Calculated properties

RPBE predicts that ordered Ta<sub>0.5</sub>Nb<sub>0.5</sub>Te<sub>4</sub> (P422) has an elastic Debye temperature of 175.8 K.
LDA predicts that a neutral Zn vacancy in MgZnO2 (P4/mmm) (32-atom cell, from the pure elements) (remark: doubtful: it includes the strain energy of another functional's geometry) has a formation energy of 3.90 eV.
GGA-PBEsol predicts that the δ-Al<sub>3</sub>Ni<sub>2</sub> (0001) surface (9.7 Å film) has a surface energy of 1.84 J/m².
GGA-PBEsol predicts that the MnP-type NiGe (100) surface (8.0 Å film) has a mean distance to the nearest neighbour of 2.349 Å, a distance between the film's outermost nuclei of 7.211 Å and a shortest distance between two atoms of 2.310 Å.
SevenNet-l3i5 (machine-learned potential) predicts that a S<sub>F</sub> center in fluorite EuF<sub>2</sub> (1 in 16) has a substitution energy of 3.43 eV.
revPBE predicts that Sn substituting for Si in CoNi3Si8 (Pm-3m) (1 in 16) (remark: doubtful: it includes the strain energy of another functional's geometry) has a substitution energy of 1.54 eV.
GGA-PBE predicts that an As<sub>Se</sub> center in a sheet of VSe<sub>2</sub> (vanadium selenide) (4.17% As) has a density of states within about 0.4 eV of the Fermi level of 0.605 states/eV per atom, a spin polarisation near the Fermi level of 5.74 %, a net spin moment of the cell of 6.997 μB and a largest spin moment on one atom of 0.665 μB.
r²SCAN gives a Si<sub>Ga</sub> center in SrGaAl<sub>2</sub>As (strontium gallium aluminum arsenide) (P3m1) (1 in 6) a substitution energy of -0.18 eV.
GGA-PBE predicts that a Sn<sub>Ga</sub> center in ordered In<sub>0.5</sub>Ga<sub>0.5</sub>P (Pmn2<sub>1</sub>) (under -2.25% of biaxial strain in the (001) plane, 1 in 8) has a substitution energy of 1.75 eV.
r²SCAN predicts that ordered AlSb<sub>0.25</sub>As<sub>0.75</sub> (P-43m) has a mean electron effective mass of 0.20 electron masses.
r2SCAN+D3(BJ) predicts that WMoTe<sub>2</sub>Se<sub>2</sub> (Pm) has a mean distance from Te to its 3 nearest neighbours of 2.713 Å.
SCAN gives a sheet of In2SeS (Pm) (2 layers) an electron affinity of 4.51 eV.
PET-OMat-S (machine-learned potential) gives NiIrSi<sub>2</sub> (nickel iridium silicide) (Pmn2<sub>1</sub>) a shear modulus (Hill average) of 83.43 GPa, a Young's modulus (Hill average) of 217.7 GPa, a Poisson's ratio (Hill average) of 0.305, a longitudinal speed of sound in a polycrystal of 5.617 km/s, a transverse speed of sound in a polycrystal of 2.977 km/s and an elastic Debye temperature of 415.6 K.
GGA-PBEsol predicts that the ordered Zr<sub>0.5</sub>Ti<sub>0.5</sub>Si<sub>2</sub> (010) surface (Amm2) (3.6 Å film) has a work function of 4.40 eV.
PBE0 gives a neutral Ga<sub>Al</sub> center in Ga<sub>2</sub>AlAs<sub>3</sub> (gallium aluminum arsenide) (P3m1) (24-atom cell) a calculated widest gap near the Fermi level of 1.968 eV and a calculated gap between filled and empty levels of 1.968 eV.
MACE-MPA-0 (machine-learned potential) predicts that Cd<sub>2</sub>HgZn<sub>2</sub>S<sub>5</sub> (cadmium mercury zinc sulfide) (R3m) has a formation energy of -0.58 eV per atom.
GGA-PBE predicts that the (11-20) face of NaCrSe<sub>2</sub> (sodium chromium selenide) (R-3m) (3.7 Å film) (remark: doubtful: it includes the strain energy of another functional's geometry) has a surface energy of 0.42 J/m².
GGA-PBE gives the (11-20) face of SnHfGe<sub>2</sub> (tin hafnium germanide) (R3m) (4.3 Å film) (remark: doubtful: the cells may differ in a second way, such as a distortion that only some of them made, so their differences needn't come from the stated change) a mean distance to the nearest neighbour of 2.744 Å, a distance between the film's outermost nuclei of 2.617 Å and a shortest distance between two atoms of 2.677 Å.
PBE+D3(BJ) gives an isolated sheet of VSnS<sub>4</sub> (vanadium tin sulfide) (C2/m) (1 layer) a net magnetic moment of 0.13 μB per atom.
PET-OMat-S (machine-learned potential) gives the Sr<sub>4</sub>In<sub>2</sub>PN (010) surface (Amm2) (9.8 Å film) a surface energy of 0.49 J/m².
PBE+D3(BJ) gives Bi<sub>4</sub>O<sub>4</sub>Cl<sub>3</sub>Br (Amm2) a lattice constant a of 3.908 Å, a lattice constant b of 7.816 Å, a lattice constant c of 15.12 Å, a density of 7.812 g/cm³, a mean distance to the nearest neighbour of 2.578 Å and a mean spacing of the layers of 7.558 Å.
GGA-PBEsol predicts that Li3Ag (P63/mmc) has a lattice constant a of 5.700 Å and a lattice constant c of 4.641 Å.
PET-OMat-S+D3(BJ) (machine-learned potential) gives Ga4TeS3 (P3m1) a volume of 23.4 Å³ per atom.
GGA-PBE predicts that the (100) face of Co<sub>2</sub>NiAl intermetallic (I4/mmm) (3.6 Å film) has a mean distance to the nearest neighbour of 2.388 Å, a distance between the film's outermost nuclei of 2.119 Å and a shortest distance between two atoms of 2.337 Å.